DFT results

| crystal | space group | case | method | E_f [eV] |
|---|---|---|---|---|
| rhombohedral ordered Ge0.25Si0.75 | #146 | neutral Si vacancy (site 3 of 5), 24-atom cell, Si-rich | PBE | 3.44 |